First-principles data

1. Pr2CuO4 (praseodymium cuprate) in Cmce, #64: r2SCAN shifted to the HSE06 gap n(0) 2.17, ε_inf 4.73, real part of the complex refractive index at 589 nm 2.26, long-wavelength refractive-index anisotropy 0.213, birefringence at 589 nm 0.295, reciprocal dispersive power 17
2. BaSO3 (barium sulfite) in Pm, #6: r2SCAN shifted to the HSE06 gap n(0) 1.73, ε_inf 3.01, real part of the complex refractive index at 589 nm 1.76, long-wavelength refractive-index anisotropy 0.049, birefringence at 589 nm 0.052, reciprocal dispersive power 51
3. C4H2Cl2N2S in P21/c, #14: r2SCAN+rVV10 shifted to the HSE06 gap n(0) 2.02, ε_inf 4.09, real part of the complex refractive index at 589 nm 2.16, long-wavelength refractive-index anisotropy 0.798, birefringence at 589 nm 1.040, energy at which direct absorption first reaches 1 per micrometre 3.45 eV
4. hexagonal cadmium telluride: r2SCAN+rVV10 shifted to the HSE06 gap n(0) 2.65, ε_inf 7.03, real part of the complex refractive index at 589 nm 2.95, long-wavelength refractive-index anisotropy 0.013, birefringence at 589 nm 0.039, energy at which direct absorption first reaches 1 per micrometre 1.67 eV [measured: CdTe (F-43m): refractive index = 2.6 (approximate); CdTe (zincblende, F-43m): electronic permittivity = 7.18]
5. Mg6FeVO8 in Cmmm: r2SCAN+U shifted to the HSE06 gap n(0) 1.83, ε_inf 3.35, real part of the complex refractive index at 589 nm 1.86, long-wavelength refractive-index anisotropy 0.018, birefringence at 589 nm 0.020, energy at which direct absorption first reaches 1 per micrometre 2.91 eV
6. Ag2GaCrO4 in P-3m1, #164: r2SCAN+U shifted to the HSE06 gap n(0) 2.35, ε_inf 5.53, real part of the complex refractive index at 589 nm 2.48, long-wavelength refractive-index anisotropy 0.083, birefringence at 589 nm 0.090, energy at which direct absorption first reaches 1 per micrometre 3.02 eV
7. KGaMo2O8 in C2/c: r2SCAN shifted to the HSE06 gap n(0) 1.85, ε_inf 3.44, real part of the complex refractive index at 589 nm 1.89, long-wavelength refractive-index anisotropy 0.038, birefringence at 589 nm 0.039, reciprocal dispersive power 31
8. Eu4OCl6 in P63mc, #186: r2SCAN+rVV10 shifted to the HSE06 gap n(0) 1.88, ε_inf 3.55, real part of the complex refractive index at 589 nm 1.94, long-wavelength refractive-index anisotropy 0.021, birefringence at 589 nm 0.028, reciprocal dispersive power 17
9. Cu5O2(SeO3)2Cl2 in P21/c, #14: r2SCAN shifted to the HSE06 gap n(0) 2.09, ε_inf 4.39, real part of the complex refractive index at 589 nm 2.21, long-wavelength refractive-index anisotropy 0.097, birefringence at 589 nm 0.124, reciprocal dispersive power 10
10. Rb2YAcS4 in P2/m, #10: r2SCAN+rVV10 shifted to the HSE06 gap n(0) 2.10, ε_inf 4.41, real part of the complex refractive index at 589 nm 2.19, long-wavelength refractive-index anisotropy 0.089, birefringence at 589 nm 0.111, reciprocal dispersive power 16
11. K3InSe3 in C2/m, #12: r2SCAN+rVV10 shifted to the HSE06 gap n(0) 2.01, ε_inf 4.05, real part of the complex refractive index at 589 nm 2.12, long-wavelength refractive-index anisotropy 0.092, birefringence at 589 nm 0.116, reciprocal dispersive power 12
12. LaZnCl5 in C2/c, #15: r2SCAN+rVV10 shifted to the HSE06 gap n(0) 1.70, ε_inf 2.88, real part of the complex refractive index at 589 nm 1.72, long-wavelength refractive-index anisotropy 0.018, birefringence at 589 nm 0.019, reciprocal dispersive power 38